| compound | system | method | kinetic energy of the departing fragment along the normal (at 11.8 fs) [eV] | kinetic energy of the departing fragment along the normal (at 22.3 fs) [eV] | kinetic energy of the departing fragment along the normal (at 34.3 fs) [eV] | kinetic energy of the departing fragment along the normal (at 47.8 fs) [eV] | kinetic energy of the departing fragment along the normal (at 62.8 fs) [eV] | kinetic energy of the departing fragment along the normal (at 80.8 fs) [eV] |
|---|---|---|---|---|---|---|---|---|
| initially bare monoclinic HfO2(-111), then modified (added HCl: 3.1 per nm²) | recoil ejection of HfCl from the surface, kick along the outward normal to the group HfCl as a whole, which has 5 Hf-O bonds to the surface and whose Hf lies 2.47 Å below the highest atom, 1.31 nm² cell at 0 K, one trajectory after a recoil of 25.35 eV, the departing fragment being the kicked atoms with any ligands that hung on them, less any that have broken away | r2SCAN molecular dynamics | 23.65 | 20.95 | 17.55 | 13.84 | 10.30 | 7.95 |